Calculations on Th₂Ge₂SiTe (space group Cmm2) with DFT (r2SCAN) yield a volume of 24.8 Å³/atom.
With DFT (r2SCAN), we obtain for the (10-2) surface of Ti6CN3 (space group P21/m) a work function of 4.44 eV.
Calculations on Pd5RhTe4 (space group C2) with DFT-PBEsol yield an energy of formation of -0.36 eV/atom.
Calculations on AuBe5-type ZrNi5 (space group F-43m) with DFT (r2SCAN) yield a spin polarisation of the current, negative for the minority spin of 17 %, a lowest plasma frequency of any direction of 2.67 eV, a highest plasma frequency of any direction of 2.67 eV, a resistivity times mean free path of 18.6 10⁻¹⁶ Ω m², a resistivity times mean free path, along the best axis of 18.6 10⁻¹⁶ Ω m² and a resistivity times mean free path, along the worst axis of 18.6 10⁻¹⁶ Ω m².
With DFT (r2SCAN), we obtain for the (001) surface plane of CdTa₃ (space group C2/m) a work function of 4.72 eV.
Calculations on AlSi₃N (space group Cc) with DFT (r2SCAN) yield a volume of 16.0 Å³/atom.
Calculations on InZn₇Mg₆Te₇Se₇ (space group R3) with HSEsol yield an energy of formation of -0.89 eV/atom.
Calculations on the (201) surface plane of SnCuCsS₃ (space group P4/mcc) with DFT (r2SCAN) (remark: may be polar) yield a surface energy of 0.26 J/m2.
Calculations on TiZnGeO₅ (space group Cc) (nonmagnetic calculation) with DFT (r2SCAN) yield an energy of formation of -2.31 eV/atom.
With band alignment in G0W0 (on r2SCAN's bands), we obtain for the (11-20) surface plane of Ca₃WO₆ (tricalcium tungstate) (space group R3) (against: GaN) (remark: about 0.4 eV less on a face of like energy) a barrier for holes from GaN by G0W0 of 0.86 eV and a limiting barrier from GaN by G0W0 of 0.86 eV.
Calculations on the (10-12) surface of Pr3Sm2Ge3 (space group P63/mcm) with DFT (r2SCAN) yield a surface energy of 0.96 J/m2.
With DFT (r2SCAN), we obtain for the (112) surface plane of AuW₂Ti (space group P4₂/mmc) a surface energy of 2.44 J/m2.
With hybrid DFT (HSE06), we obtain for WP₄O₁₂ (space group I-4) a calculated band gap of 2.09 eV.
Calculations on Be2GeSiP4 (space group I-42m) with HSE06+D3 yield a volume of 16.4 Å³/atom.
With DFT (r2SCAN), we obtain for Sn₄AlCu₃Ir₂Hf₅ (space group Imm2) a net moment of 0.00 μB/atom.
Calculations on Zn₂Ca₄As₂Te₃ (space group P-3m1) with r2SCAN+rVV10 yield an energy of formation of -1.39 eV/atom.
Calculations on Ca₂BN₂H (space group P4/nmm) with DD-r2SCANH yield an excess of the least direct gap over the band gap by DD-r2SCANH of 0.00 eV.
Calculations on the (131) surface of TiGe2 (space group Cmcm) (slab: large) with DFT (r2SCAN) yield an adsorption energy of F by r2SCAN of -1.59 eV.
With hybrid DFT (HSE06), we obtain for NaSnN (space group P63mc) a calculated band gap of 1.80 eV.
With DFT (r2SCAN), we obtain for Si2AsH4 (space group R-3) a bulk modulus of 4 GPa.
Calculations on InSc₃O₆ (space group Pcca) with hybrid DFT (HSE06) yield an energy of formation of -3.19 eV/atom.
With DFT (r2SCAN), we obtain for the (310) surface of SnGe25Si14 (space group P-4) (remark: may be polar) a surface energy of 1.33 J/m2.
Calculations on CoNb₄Sc₂Na (space group P4/nmm) with DFT (r2SCAN) yield a calculated band gap of 0.00 eV.
With DFT (r2SCAN), we obtain for Pt₈AsTe₇ (space group R3m) a density of 11.28 g/cm³, an energy above competing phases of 28 meV/atom, a cohesive energy of 4.37 eV/atom and a states at Fermi level of 0.43 per eV per atom.